* VHfZr4N6 in C2/m, no. 12: PET-OMat-S (machine-learned potential) (remark: without LO-TO splitting) highest optical phonon frequency at Γ 717 cm-1
* TaCo7 in Fm-3m: EAM (force field) (remark: without LO-TO splitting) highest optical phonon frequency at Γ 308 cm-1
* YSeS in Cm, no. 8: MACE-MPA-0 (machine-learned potential) (remark: without LO-TO splitting) highest optical phonon frequency at Γ 361 cm-1
* Ni2Co3 in P-3m1, no. 164: PET-OMat-S (machine-learned potential) (remark: without LO-TO splitting) highest optical phonon frequency at Γ 287 cm-1
* MnCu4Si2S7 in C2, no. 5: MACE-MPA-0 (machine-learned potential) (remark: without LO-TO splitting) highest optical phonon frequency at Γ 490 cm-1
* Mo16AgAu in C2/m: DFT (PBEsol) (remark: without LO-TO splitting) highest optical phonon frequency at Γ 263 cm-1
* IrNb4Ti5 in P4/mmm, no. 123: r2SCAN meta-GGA (remark: without LO-TO splitting) highest optical phonon frequency at Γ 299 cm-1
* TaSSe, sheet, +1% uniaxial strain along a shortest lattice vector: PET-OMat-S (machine-learned potential) (remark: without LO-TO splitting) highest optical phonon frequency at Γ 355 cm-1
* In4AuY5 in P4/mmm, no. 123: PET-OMat-S (machine-learned potential) (remark: without LO-TO splitting) highest optical phonon frequency at Γ 144 cm-1
* Au3Ti4 in I4/mmm, no. 139: MACE-MPA-0 (machine-learned potential) (remark: without LO-TO splitting) highest optical phonon frequency at Γ 284 cm-1
* Al3PtTi2 in Cmmm, no. 65: PET-OMat-S (machine-learned potential) (remark: without LO-TO splitting) highest optical phonon frequency at Γ 342 cm-1
* Sn6CoPd in R-3, no. 148: DFT (PBEsol) (remark: without LO-TO splitting) highest optical phonon frequency at Γ 245 cm-1
* NiSr3O4 in R-3c, no. 167: MACE-MPA-0 (machine-learned potential) (remark: without LO-TO splitting) highest optical phonon frequency at Γ 520 cm-1
* Cu4PdCa5 in P4/mmm, no. 123: DFT (PBEsol) (remark: without LO-TO splitting) highest optical phonon frequency at Γ 223 cm-1
* CoPt3 in P4/mmm: DFT (PBEsol) (remark: without LO-TO splitting) highest optical phonon frequency at Γ 254 cm-1
* ordered Sr0.75Ca0.25O in Cmmm, no. 65: MACE-MPA-0 (machine-learned potential) (remark: without LO-TO splitting) highest optical phonon frequency at Γ 435 cm-1